Calculated properties

Q: What does DFT (r2SCAN) give for a neutral missing O atom (V_O) in ordered LiTa0.5Nb0.5O3 in R3, No. 146 (9b lattice site, (x, y, z) = (0.05, 0.7, 0.28), O-rich chemical potential limit)?
A: The unrelaxed formation energy is 6.80 eV and the change of net moment is 0.0 μB.

Q: What does DFT (r2SCAN) give for a dilute Mn solute in Pd7Se2 in P21/c (remark: it replaces Pd; with a chemical potential of -0.02 eV for the replaced atom)?
A: The heat of solution from its element is -0.73 eV.

Task: estimate the DFT (r2SCAN) result for the (001) surface of Y2RuZn in P4/mmm (ending in Y over Ru and, on the other side, ending in Zn over Y).
Answer: mean surface energy 1.16 J/m² and mean tensile surface stress averaged over directions 1.5 N/m

Q: What does DD-RSH-CAM give for an In atom occupying a Zn lattice site (In_Zn) in AgZn2AlTe4 in I-42m, No. 121?
A: The transition level above valence band (+1/-1) is 1.91 eV and the transition level below conduction band (+1/-1) is 0.60 eV.

Task: estimate the DFT (r2SCAN) result for a (100)-oriented surface of Sc3Fe2Si3 in Cmcm, No. 63 (outermost layer Sc3Fe2Si3, subsurface Sc3Fe2Si3).
Answer: moment within spheres of topmost atoms (Fe) 2.49 μB

Q: What does DFT (r2SCAN) give for C on Al's site next to C on O's site in α-Al2O3 in R-3c (remark: the host may rearrange around C_Al–C_O(+7); C_Al–C_O(+7) may not be converged; C_O(+6) may not be converged; a level of C_Al–C_O may be missing)?
A: The binding energy (positive if they attract) (C_Al(+1) + C_O(+6) → C_Al–C_O(+7)) is 0.65 eV.

Task: estimate the DFT (r2SCAN) result for a (100)-oriented surface of YCu4In in F-43m, No. 216 (outermost layer half a layer of Y, subsurface 2 Cu).
Answer: surface energy 1.58 J/m²

Q: What does DFT (r2SCAN) give for a randomly mixed alloy of ScCoxPt1−xSi (x = 0.25) in Pnma, No. 62?
A: The mixing energy is 17.2 meV/atom, the interaction parameter is 0.275 eV per shared site, the density is 8.05 g/cm³ and the volume above Vegard's law is 0.4 %.